DFT results

r2SCAN+SOC gives a Zn-on-Sn substitution (Zn$_\text{Sn}$) in Ba$_{2}$Ga$_{3}$Sn (Pmm2) (1 in 4) an electronic DOS in a window of about ±0.4 eV centered on the Fermi energy of 0.486 states/eV per atom.

r²SCAN predicts that the (110) face of HfPd$_{2}$Cu (P4/mmm) (4.7 Å film) has an E$_{surf}$ of 1.49 J/m².

r²SCAN gives RbKLiAs (P21/m) a formation enthalpy of -0.58 eV atom⁻¹.

r2SCAN+rVV10 predicts that a Pd-on-Ni substitution (Pd$_\text{Ni}$) (next to 8 Al, 4 Ir, 1 Ni and 1 Pt) in IrPtNi$_{2}$Al$_{4}$ (Cm) (1 in 8) has an electronic DOS in a window of about ±0.4 eV centered on the Fermi energy of 0.409 states/eV per atom.

GGA-PBEsol gives a film with its surfaces parallel to the (001) planes of Ti$_{2}$Co (about 10 Å thick ({100} on the underlying cubic axes), with Zr for the outermost Ti) an electronic DOS in a window of about ±0.2 eV centered on the Fermi energy of 1.114 states/eV per atom, a near-E$_{F}$ spin polarization of -12.73 % and a largest local spin magnetic moment μ$_{spin}$ of 0.852 Bohr magnetons.

HSE gives the (010) face of Ba$_{2}$SrS$_{3}$ (Immm) (9.3 Å film) an E$_{surf}$ of 0.34 J/m².

vdW-DF2 gives the (100) face of Ag$_{2}$Te$_{2}$Se (C2/m) (10.4 Å film) an electronic DOS in a window of about ±0.2 eV centered on the Fermi energy of 0.431 states/eV per atom.

r²SCAN predicts that TiPt$_{2}$Ga (Pmmn) has an electronic DOS in a window of about ±0.4 eV centered on the Fermi energy of 0.528 states/eV per atom.

rVV10 predicts that Sb substituting for Se in 1T-VSe2 (P-3m1) (1 in 18) has a ΔE$_{sub}$ of 1.15 eV.

WC gives the (100) face of Sr$_{2}$Sb (I4/mmm) (7.4 Å film) (remark: doubtful: it includes the strain energy of another functional's geometry) an E$_{surf}$ of 0.69 J/m².

r²SCAN predicts that the (11-20) face of ordered Ba$_{0.5}$Sr$_{0.5}$Te (R3m) (9.4 Å film) has an ionisation energy of 4.41 eV.

MACE-MPA-0 (machine-learned potential) predicts that a Pt-on-Al substitution (Pt$_\text{Al}$) in Heusler NbRu$_{2}$Al (1 in 8) has a ΔE$_{sub}$ of 2.27 eV.